Simulation summary

Task: estimate the PBEsol result for K3Na2AuO2Te (space group No. 115) ((001) biaxial strain, ε = -1%).
Answer: electron effective mass 1.11 electron masses

Q: What does PBEsol give for AsNO (space group No. 24)?
A: The electron effective mass is 0.49 electron masses.

Q: What does PBEsol give for Li7VO6 (space group No. 146) (remark: doubtful)?
A: The electron effective mass is 2.12 electron masses.

Task: estimate the PBEsol result for ZnSeO4 (space group I41/a) (remark: doubtful: it relaxed to a cell whose proportions differ from the given one's by over 8%).
Answer: electron effective mass 0.39 electron masses

Q: What does optPBE-vdW give for Sn2GeSe6 (space group No. 148) (remark: doubtful: the gap is so narrow that the bands may be inverted)?
A: The electron effective mass is 0.32 electron masses.

Q: What does PBEsol give for BaGe7P12 (space group No. 148)?
A: The electron effective mass is 0.62 electron masses.

Task: estimate the PBEsol+D3(BJ) result for SnCl2F (space group No. 139) (external pressure of 4 GPa) (remark: doubtful: the gap is so narrow that the bands may be inverted).
Answer: electron effective mass 0.20 electron masses

Q: What does PBEsol give for ZnNbVO6 (space group Cm) (+2% uniaxial strain along [100], other dimensions held) (remark: doubtful)?
A: The electron effective mass is 2.35 electron masses.

Task: estimate the PBEsol result for Sr2PbO4 (space group No. 14).
Answer: electron effective mass 0.40 electron masses

Q: What does PBEsol give for RbMg4Sb3 (space group No. 123)?
A: The electron effective mass is 0.36 electron masses.

Task: estimate the PBEsol result for Sn2GeSeTe2 (space group No. 156) (remark: doubtful: the gap is so narrow that the bands may be inverted).
Answer: electron effective mass 0.15 electron masses

Q: What does HSE06 give for Rb4WO5 (space group I4) (on the lattice of Cs4WO5)?
A: The electron effective mass is 0.61 electron masses.

Q: What does SCAN+rVV10 give for InGaAl4Se6 (space group No. 8) (+1.12% shear, axes [010] and [001]) (remark: doubtful)?
A: The electron effective mass is 0.34 electron masses.

Q: What does r2SCAN give for MgCuAgI4 (space group Aem2)?
A: The electron effective mass is 0.26 electron masses.

Q: What does PBEsol give for Pb4TaNbO9 (space group No. 158)?
A: The electron effective mass is 0.78 electron masses.

Q: What does r2SCAN give for Rb2SiH6 (space group Fm-3m)?
A: The electron effective mass is 0.45 electron masses.

Q: What does rSCAN give for K2MgC2O6 (space group No. 166)?
A: The electron effective mass is 1.12 electron masses.

Q: What does r2SCAN give for Na2ScInCl6 (space group No. 146) (+2.25% strain applied along the [1-100] axis) (remark: doubtful)?
A: The electron effective mass is 5.36 electron masses.

Task: estimate the PBEsol result for Cs2Te3 (space group Cmc21).
Answer: electron effective mass 0.58 electron masses

Q: What does optPBE-vdW give for LaCO (space group No. 12) (remark: doubtful)?
A: The electron effective mass is 1.57 electron masses.

Q: What does PBEsol give for Al7P4Sb3 (space group No. 146)?
A: The electron effective mass is 0.31 electron masses.

Task: estimate the r2SCAN result for ordered Ge0.5Si0.5O2 (space group No. 43).
Answer: electron effective mass 0.50 electron masses

Q: What does r2SCAN+D3(BJ) give for SiH3F (space group P21/c) (+1.5% shear strain between [001] and [010])?
A: The electron effective mass is 0.89 electron masses.

Q: What does PBEsol give for Pb2ZnS2Se (space group No. 36) ((001) biaxial strain, ε = -0.5%)?
A: The electron effective mass is 0.37 electron masses.